a mean-field microkinetic model on RPBE//rev-vdW-DF2 (worse than guessing on published processes) predicts that thermal ALD of NiSi on Ni/Si-terminated NiSi(111) from Ni(tmeda)Cl2, then SiH3CH3 (doses: 10 Pa for 2 s then 100 Pa for 10 s, with 5 s purges, tmeda: tetramethylethylenediamine) (remark: this model missed its lab check; growth from the precursor alone may be false; the model has no sink for the precursor's carbon, so any that stays limits growth; some by-products' volatility is assumed; the precursor may be bound too weakly, as this method favours another spin; self-limited growth, off the film's composition) has a net areal density of Ni atoms added per cycle at 300 °C of 0.32 atoms/nm², a net areal density of Si atoms added per cycle at 300 °C of 0.16 atoms/nm², a net areal density of Ni atoms added per cycle at 400 °C of 1.5 atoms/nm² and a net areal density of Si atoms added per cycle at 400 °C of 0.77 atoms/nm².
a mean-field microkinetic model on optB88-vdW//rev-vdW-DF2 (worse than guessing on published processes) predicts that thermal atomic layer deposition of Ni2Si on the Ni-terminated (100) surface of δ-Ni2Si (lattice parameters b < a < c) by sequential exposure to Ni(CO)4 and SiH3N(CH3)2 (doses: 10 Pa for 2 s then 100 Pa for 10 s, with 5 s purges) (remark: this model missed its lab check; growth from the precursor alone may be false; the model has no sink for the precursor's carbon, so any that stays limits growth; saturation is unsure, as dense layers rebuild the surface; unlimited, CVD-like growth from an endless supply of gas, off the film's composition, with solid C favoured) has a net areal density of Ni atoms added per cycle at 400 °C of 160000 atoms/nm² and a net areal density of Si atoms added per cycle at 400 °C of 180000 atoms/nm².